Within DFT-PBEsol, Al5P3As2 in R3m is found to have a total (electronic + ionic) dielectric constant of 11.
As4SiS8 in F-43m, cubic (2 GPa) was studied in r2SCAN+D4, where its total (electronic + ionic) dielectric constant equals 25.
Within DFT (r2SCAN), the lutetium zinc titanium oxide Lu2ZnTiO6 in R-3, rhombohedral (cell parameters taken from La2ZnTiO6) is found to have a total (electronic + ionic) dielectric constant of 43.
Mg5Se2Te3 in I-4m2 (+0.8% uniaxial strain along [001]) was studied in DFT (r2SCAN), where its total (electronic + ionic) dielectric constant equals 7.
Within DFT-PBEsol, the cesium gold arsenide Cs2AuAs in Cmcm, orthorhombic (2 GPa) (remark: doubtful) is found to have a total (electronic + ionic) dielectric constant of 13.
Within DFT-PBEsol, intermetallic Cs4BeBi2 in R-3m, rhombohedral (remark: doubtful) is found to have a total (electronic + ionic) dielectric constant of 9.
Within DFT-PBEsol, Na2Be2AsP in C2/m, monoclinic (remark: doubtful) is found to have a total (electronic + ionic) dielectric constant of 12.
Within DFT (r2SCAN), the yttrium thallium bismuth sulfide YTl2BiS4 in P2/m, monoclinic is found to have a total (electronic + ionic) dielectric constant of 49.
Within r2SCAN+D4, CsBaN3O6 in R3, rhombohedral is found to have a total (electronic + ionic) dielectric constant of 6.
RbKNa2S2 in P4mm was studied in r2SCAN+D3(BJ)-ATM, where its total (electronic + ionic) dielectric constant equals 8.
Rb2Ca2SbBi in P4mm, tetragonal (+3% strain applied along the [100] axis) was studied in r2SCAN+D4, where its total (electronic + ionic) dielectric constant equals 11.
Li2AlIrO4 in P2/m was studied in N12, where its total (electronic + ionic) dielectric constant equals 18.